First-principles data

Compound; Symmetry; System; Theory; Work function [eV]
GaGeSe₄(001) surface; I4̄2m; -; r²SCAN+rVV10; 5.61
β-MoB2; R-3m; (01-15) surface; r2SCAN; 4.42
Bi₂Tl(202̄1) surface; P6/mmm; -; r²SCAN+rVV10; 3.81
SrZn₅(112̄1) surface; P6/mmm; -; r2SCAN; 3.45
BiPdO4; Cmmm; (010) surface; r2SCAN; 6.75
AuHf₄Te₈(0001) surface; P3̄m1; -; r2SCAN; 4.39
MoN₃TiV(102̄) surface; P2₁/m; -; r2SCAN; 3.55
Mg5Ag4Ga2; Pbam; (100) surface; r2SCAN; 4.12
Mg2RhN2; I4/mmm; (001) surface; r2SCAN; 3.74
B₂Ru₂Sc(101) surface; Fddd; -; r2SCAN; 3.79
nickeline (nickel arsenide); -; (112̄4) surface, without spin polarization; r2SCAN; 4.92
γ-CuTi(102) surface; P4/nmm; -; r2SCAN; 4.24
NiPt₂Si₃(230) surface; Pnma; without spin polarization; r2SCAN; 5.17
KN₅Zr₄(0001) surface; R3̄m; -; r²SCAN+rVV10; 2.56
B₂BeIr₄P(102) surface; I4/mcm; -; PBEsol; 5.22
HfZr2Ge; P42/n; (310) surface; r2SCAN; 3.49
MgPt2Si; P63/mmc; (11-20) surface; r2SCAN; 4.66
B₃Co₂Fe₃(102) surface; I4̄2m; -; r2SCAN; 4.79
NiAs-type rhodium monotelluride(101̄1) surface; -; -; r2SCAN; 4.66
Mo₇V(112) surface; P4/mmm; -; r2SCAN; 4.54
MoPt₂(013) surface; Immm; -; r2SCAN; 5.06
BeNNa(001) surface; P4/nmm; -; r2SCAN; 1.92
Ac5AgS4; P4/mmm; (112) surface; r²SCAN+rVV10; 2.35
BaIr₂P₂(111̄) surface; C2/c; -; r2SCAN; 2.58
Ir₂O₆Pt(103) surface; P4₂/mnm; -; r2SCAN; 5.73
Mo₄Ta₃W₅(401̄) surface; C2/m; -; PBEsol; 4.71
Au₄BaRb₂(0001) surface; R3̄m; -; r2SCAN; 2.06
NbOs₂Ta₂(110) surface; I4/mmm; -; r2SCAN; 4.51
Co₃FeGaGeTi₂(112̄0) surface; P3m1; -; r2SCAN; 4.71
PdRaSi(201) surface; P2₁3; -; r2SCAN; 2.98
Al₂FeOs₂Ti(100) surface; Cmmm; -; r2SCAN; 4.76
Ag₃O₆PbZn₂(131̄) surface; C2/m; -; r2SCAN; 5.83